Calculated properties

* Al8Mo3 [C2/m], interstitial N next to a vacancy of Al, vacancy on the 4i Al site whose nearest neighbor is Al at 2.68 Å, cell with β = 101°: RPBE + defect scattering theory (remark: not checked against measurements; only the initial slope, as a whole at.% may add far less; may not be converged with the cell's size) orientationally averaged specific residual resistivity (dilute limit) 4370 μΩ cm per at.%
* NiAl [Pm-3m], O at a vacancy of Ni near Ni on Al's site: PBEsol + defect scattering theory (remark: not checked against measurements) dρ_0/dc (c → 0) 15.4 μΩ cm per at.%
* ZrSi2 [Cmcm], interstitial C next to a vacancy of Zr: r2SCAN + defect scattering theory (remark: not checked against measurements) orientationally averaged specific residual resistivity (dilute limit) 81.1 μΩ cm per at.%, specific residual resistivity along the a axis (dilute limit) 54.3 μΩ cm per at.%, b-axis residual resistivity per atomic percent in the dilute limit 130 μΩ cm per at.%, specific residual resistivity along the c axis (dilute limit) 58.8 μΩ cm per at.%
* Al₂Ca [Fd3̄m, cubic], V_{Ca}-Nᵢ pair: r2SCAN + defect scattering theory (remark: not checked against measurements; a host atom left its site as it relaxed) dρ_0/dc (c → 0) 20.7 μΩ cm per at.%
* Al₅Mo [R3̄c, rhombohedral], V_{Al}-Cᵢ pair, vacancy on the 18e Al site, in a hole beside the vacant site: LAK + defect scattering theory (remark: not checked against measurements) orientationally averaged specific residual resistivity (dilute limit) 42.7 μΩ cm per at.%
* Zr₄Al₃ [P6/mmm, hexagonal], V_{Al}-Nᵢ pair: LAK + defect scattering theory (remark: not checked against measurements) orientationally averaged specific residual resistivity (dilute limit) 49.2 μΩ cm per at.%
* nickel monosilicide [Pnma, orthorhombic], Oᵢ, displacing one Ni atom from its lattice site: r2SCAN + defect scattering theory (remark: not checked against measurements; less reliable, as a host atom has left its site; another form may be the real one; another form has nearly the same energy) orientationally averaged specific residual resistivity (dilute limit) 25.5 μΩ cm per at.%, specific residual resistivity along the a axis (dilute limit) 21.5 μΩ cm per at.%, b-axis residual resistivity per atomic percent in the dilute limit 24.1 μΩ cm per at.%, specific residual resistivity along the c axis (dilute limit) 30.9 μΩ cm per at.%
* AuAl [P2₁/m, monoclinic], V_{Al}-Oᵢ pair, V_Al on 2e, nearest neighbor of the site Au at 2.61 Å, monoclinic β = 92°: PBEsol + defect scattering theory (remark: not checked against measurements; only metastable, as the same atoms are lower as a pair) orientationally averaged specific residual resistivity (dilute limit) 27.8 μΩ cm per at.%
* Al3Zr [I4/mmm], interstitial C next to a vacancy of Zr, D023 structure: r2SCAN + defect scattering theory (remark: not checked against measurements; another form has nearly the same energy) orientationally averaged specific residual resistivity (dilute limit) 39.2 μΩ cm per at.%, specific residual resistivity along the a axis (dilute limit) 30.3 μΩ cm per at.%, specific residual resistivity along the c axis (dilute limit) 57.2 μΩ cm per at.%
* triniobium aluminide [Pm3̄n, cubic], added Nb atom, occupying an Al site after displacing its Al atom: PBEsol + defect scattering theory (remark: not checked against measurements; the lattice has imaginary phonons in one or more functionals; may not be converged with the cell's size; less reliable, as a host atom has left its site; may depend on the cell's size) dρ_0/dc (c → 0) 71.8 μΩ cm per at.%
* copper dialuminide [I4/mcm, tetragonal], Ar on Al's site near Al on Cu's site: PBEsol + defect scattering theory (remark: not checked against measurements) orientationally averaged specific residual resistivity (dilute limit) 12.3 μΩ cm per at.%
* Al₂La [Fd3̄m, cubic], V_{Al}-Oᵢ pair: LAK + defect scattering theory (remark: not checked against measurements) dρ_0/dc (c → 0) 50.9 μΩ cm per at.%
* Os₂Al₃ [I4/mmm, tetragonal], V_{Al}-Oᵢ pair, Al vacancy at Wyckoff 2a: PBEsol + defect scattering theory (remark: not checked against measurements; only metastable, as the same atoms are lower as a pair) orientationally averaged specific residual resistivity (dilute limit) 60.1 μΩ cm per at.%
* Al₃Y [P6₃/mmc, hexagonal], V_{Y}-Nᵢ pair: r2SCAN + defect scattering theory (remark: not checked against measurements; only metastable, as the same atoms are lower as a pair) orientationally averaged specific residual resistivity (dilute limit) 58.3 μΩ cm per at.%, specific residual resistivity along the a axis (dilute limit) 77.6 μΩ cm per at.%, specific residual resistivity along the c axis (dilute limit) 19.8 μΩ cm per at.%
* ZrAl [Cmcm], interstitial O next to a vacancy of Zr: PBEsol + defect scattering theory (remark: not checked against measurements; only metastable, as the same atoms are lower as a pair) orientationally averaged specific residual resistivity (dilute limit) 51.4 μΩ cm per at.%
* Al₄Ca [I4/mmm, tetragonal], reconfigured defect derived from N substituting for Al, starting from the Al site at Wyckoff position 4d: PBEsol + defect scattering theory (remark: not checked against measurements; a host atom left its site as it relaxed) orientationally averaged specific residual resistivity (dilute limit) 37.9 μΩ cm per at.%
* Ni₅Al₃ [Cmmm, orthorhombic], V_{Ni}-Nᵢ pair, Ni vacancy at Wyckoff 2a, a < b setting: PBEsol + defect scattering theory (remark: not checked against measurements) orientationally averaged specific residual resistivity (dilute limit) 36.2 μΩ cm per at.%
* titanium monosilicide [Pnma, orthorhombic], V_{Ti}-Oᵢ pair: LAK + defect scattering theory (remark: not checked against measurements; only the initial slope, as a whole at.% may add far less) orientationally averaged specific residual resistivity (dilute limit) 119 μΩ cm per at.%
* pentatungsten trisilicide [I4/mcm, tetragonal], Cl at a vacancy of W near W on Si's site, replacing one 8h Si atom: LAK + defect scattering theory (remark: not checked against measurements; spin-orbit coupling would change it) orientationally averaged specific residual resistivity (dilute limit) 86.4 μΩ cm per at.%
* cobalt disilicide [Fm3̄m, cubic], Sn on Si's site near Si on Co's site: PBEsol + defect scattering theory (remark: not checked against measurements) dρ_0/dc (c → 0) 7.97 μΩ cm per at.%
* Al₂Lu [Fd3̄m, cubic], V_{Lu}-Oᵢ pair: r2SCAN + defect scattering theory (remark: not checked against measurements) dρ_0/dc (c → 0) 41.2 μΩ cm per at.%
* Al3Ni [Pnma], interstitial N next to a vacancy of Al, vacancy on the 8d Al site: RPBE + defect scattering theory (remark: not checked against measurements; only metastable, as the same atoms are lower as a pair) orientationally averaged specific residual resistivity (dilute limit) 44.0 μΩ cm per at.%
* Al₃Ir [P6₃/mmc, hexagonal], reconfigured defect derived from Cl substituting for Ir: r2SCAN + defect scattering theory (remark: not checked against measurements; the lattice has imaginary phonons in one or more functionals; may not be converged with the cell's size; a host atom left its site as it relaxed; may depend on the cell's size) orientationally averaged specific residual resistivity (dilute limit) 168 μΩ cm per at.%, specific residual resistivity along the a axis (dilute limit) 162 μΩ cm per at.%, specific residual resistivity along the c axis (dilute limit) 179 μΩ cm per at.%
* CuAl [C2/m, monoclinic], V_{Al}-Nᵢ pair, vacant Al 4i site, closest neighbor Cu (2.50 Å), cell angle β = 125°: RPBE + defect scattering theory (remark: not checked against measurements; only metastable, as the same atoms are lower as a pair) orientationally averaged specific residual resistivity (dilute limit) 28.0 μΩ cm per at.%
* Ru₂Si [Pnma, orthorhombic], V_{Ru}-Cᵢ pair, vacancy at the Ru 4c site, NN shell Si at 2.45 Å: LAK + defect scattering theory (remark: not checked against measurements) orientationally averaged specific residual resistivity (dilute limit) 47.8 μΩ cm per at.%